First-principles data

We ran r2SCAN on Hf3MnAl3Si2 (space group No. 189) and found that its mean Bader basin volume (Hf) is 14.9 Å³, its mean Bader basin volume (Mn) is 24.7 Å³, its mean Bader basin volume (Al) is 9.0 Å³ and its mean Bader basin volume (Si) is 24.9 Å³.
We ran r2SCAN on Y3Al4 (space group No. 71) and found that its mean Bader basin volume (Y) is 18.5 Å³ and its mean Bader basin volume (Al) is 26.4 Å³.
We ran r2SCAN on Cu3V2O9(O2) (space group No. 12) and found that its mean Bader basin volume (Cu) is 8.8 Å³, its mean Bader basin volume (V) is 7.8 Å³ and its mean Bader basin volume (O) is 14.6 Å³.
When SbS8Cl3 (space group No. 2) is calculated with r²SCAN+rVV10, the mean Bader basin volume (Sb) is 21.5 Å³, the mean Bader basin volume (S) is 24.9 Å³ and the mean Bader basin volume (Cl) is 31.1 Å³.
When BaIr4Bi12 (space group Im-3) is calculated with r²SCAN+rVV10, the mean Bader basin volume (Ba) is 27.2 Å³, the mean Bader basin volume (Ir) is 23.8 Å³ and the mean Bader basin volume (Bi) is 28.9 Å³.
When TlCeAuSe3 (space group No. 63) is calculated with r²SCAN+rVV10, the mean Bader basin volume (Tl) is 28.9 Å³, the mean Bader basin volume (Ce) is 19.1 Å³, the mean Bader basin volume (Au) is 22.9 Å³ and the mean Bader basin volume (Se) is 29.4 Å³.
We ran r2SCAN on La3ZnGa3 (space group No. 12) and found that its mean Bader basin volume (La) is 25.8 Å³, its mean Bader basin volume (Zn) is 20.7 Å³ and its mean Bader basin volume (Ga) is 27.1 Å³.
When Ba2ZnN (space group No. 62) is calculated with r²SCAN+rVV10, the mean Bader basin volume (Ba) is 30.6 Å³, the mean Bader basin volume (Zn) is 36.1 Å³ and the mean Bader basin volume (N) is 18.1 Å³.
When Ba4Bi2O (space group P21/m) is calculated with r²SCAN+rVV10, the mean Bader basin volume (Ba) is 32.1 Å³, the mean Bader basin volume (Bi) is 63.3 Å³ and the mean Bader basin volume (O) is 17.2 Å³.
When Mg3Pd4In4 (space group No. 71) is calculated with r2SCAN, the mean Bader basin volume (Mg) is 6.4 Å³, the mean Bader basin volume (Pd) is 25.5 Å³ and the mean Bader basin volume (In) is 21.7 Å³.
When KNaNpCl6 (space group P-31c) is calculated with r²SCAN+U, the mean Bader basin volume (K) is 22.6 Å³, the mean Bader basin volume (Na) is 9.3 Å³, the mean Bader basin volume (Np) is 18.4 Å³ and the mean Bader basin volume (Cl) is 37.2 Å³.
We ran r²SCAN+rVV10 on BaICl (barium chloroiodide) (space group No. 62) and found that its mean Bader basin volume (Ba) is 26.7 Å³, its mean Bader basin volume (I) is 46.3 Å³ and its mean Bader basin volume (Cl) is 29.9 Å³.